DFT (LDA) predicts that LaInTe2 (Amm2, #38) has a cell volume per atom of 29.3 Å^3/atom.